Calculations on Sr4SiAt4 (C2/m) with r2SCAN+rVV10 yield an energy above hull of 0.0 meV/atom, a density of 5.35 g/cm³ and a formation energy with spin-orbit coupling of -1.234 eV/atom.
Calculations on La3Cu4P4O2 (I4/mmm) with r²SCAN yield a states at the Fermi level per eV per atom of its element (La 5d) of 0.13, a states at the Fermi level per eV per atom of its element (La 4f) of 0.074, a states at the Fermi level per eV per atom of its element (Cu 3d) of 0.19, a states at the Fermi level per eV per atom of its element (P 3p) of 0.44 and a states at the Fermi level per eV per atom of its element (O 2p) of 0.035.